a-SiO2 with 4.1 OH/nm², reaction O-H* + O-WCl5* → (O)2WCl4* + HCl (later ligand exchange; following O-H* + WCl6 → O-WCl5* + HCl; the grafted W is bonded to one O of the surface), surface cell area 1.45 nm²
functional: transition-state theory on RPBE//r²SCAN+rVV10
remark: r2SCAN+rVV10 missed its lab check on barriers; may be largely strain; one patch of a glass that a learned potential made
common logarithm of the reaction rate constant over the barrier (s⁻¹) at T = 100 °C: -13.9
common logarithm of the reaction rate constant over the barrier (s⁻¹) at T = 200 °C: -8.4
common logarithm of the reaction rate constant over the barrier (s⁻¹) at T = 300 °C: -4.9
common logarithm of the reaction rate constant over the barrier (s⁻¹) at T = 400 °C: -2.4